DFT results

Q: What does a learned potential, on a structure that the potential relaxed and DFT didn't give for Mg5Rh4Hg2 (I4/mmm)?
A: The volume by a learned potential, on a structure that it relaxed and DFT didn't is 15.92 Å³ per atom, the formation energy by a learned potential, on a structure that it relaxed and DFT didn't is -0.409 eV per atom and the energy above rivals by a learned potential, on a structure that it relaxed and DFT didn't is 25 meV per atom.

Q: What does a learned potential, on a structure that the potential relaxed and DFT didn't give for Ga<sub>4</sub>O<sub>5</sub> (P-1)?
A: The volume by a learned potential, on a structure that it relaxed and DFT didn't is 11.14 Å³ per atom, the formation energy by a learned potential, on a structure that it relaxed and DFT didn't is -1.982 eV per atom and the energy above rivals by a learned potential, on a structure that it relaxed and DFT didn't is 129 meV per atom.

Task: estimate the a learned potential, on a structure that the potential relaxed and DFT didn't result for Hf<sub>2</sub>B<sub>2</sub>O<sub>7</sub> (Pmn2<sub>1</sub>).
Answer: volume by a learned potential, on a structure that it relaxed and DFT didn't 9.59 Å³ per atom, formation energy by a learned potential, on a structure that it relaxed and DFT didn't -3.276 eV per atom and energy above rivals by a learned potential, on a structure that it relaxed and DFT didn't 102 meV per atom

Task: estimate the a learned potential, on a structure that the potential relaxed and DFT didn't result for VNiIr (Ama2).
Answer: volume by a learned potential, on a structure that it relaxed and DFT didn't 12.60 Å³ per atom, formation energy by a learned potential, on a structure that it relaxed and DFT didn't -0.342 eV per atom and energy above rivals by a learned potential, on a structure that it relaxed and DFT didn't 66 meV per atom

Task: estimate the a learned potential, on a structure that the potential relaxed and DFT didn't result for Y<sub>2</sub>BiN (P4/nmm).
Answer: volume by a learned potential, on a structure that it relaxed and DFT didn't 22.80 Å³ per atom, formation energy by a learned potential, on a structure that it relaxed and DFT didn't -1.455 eV per atom and energy above rivals by a learned potential, on a structure that it relaxed and DFT didn't 47 meV per atom

Task: estimate the a learned potential, on a structure that the potential relaxed and DFT didn't result for MgZr12InC6Te4 (P-6).
Answer: volume by a learned potential, on a structure that it relaxed and DFT didn't 17.84 Å³ per atom, formation energy by a learned potential, on a structure that it relaxed and DFT didn't -0.938 eV per atom and energy above rivals by a learned potential, on a structure that it relaxed and DFT didn't 40 meV per atom

Q: What does a learned potential, on a structure that the potential relaxed and DFT didn't give for Na<sub>8</sub>GdGa<sub>6</sub>Ge<sub>5</sub>H<sub>8</sub>BCO<sub>24</sub> (P2)?
A: The volume by a learned potential, on a structure that it relaxed and DFT didn't is 14.60 Å³ per atom, the formation energy by a learned potential, on a structure that it relaxed and DFT didn't is -1.815 eV per atom and the energy above rivals by a learned potential, on a structure that it relaxed and DFT didn't is 97 meV per atom.

Q: What does a learned potential, on a structure that the potential relaxed and DFT didn't give for Hf<sub>6</sub>Ge<sub>11</sub> (P1)?
A: The volume by a learned potential, on a structure that it relaxed and DFT didn't is 18.24 Å³ per atom, the formation energy by a learned potential, on a structure that it relaxed and DFT didn't is -0.510 eV per atom and the energy above rivals by a learned potential, on a structure that it relaxed and DFT didn't is 51 meV per atom.